Computed values

Within DFT-PBEsol, orthorhombic ZnAl5Y4 (Amm2) ([100] axis strained uniaxially by +0.5%) is found to have a density of states within about 0.2 eV of the Fermi level of 0.789 states/eV per atom, an energy relative to the unstrained cell of 0.188 meV/atom and a uniaxial stress, positive in tension of 0.635 GPa.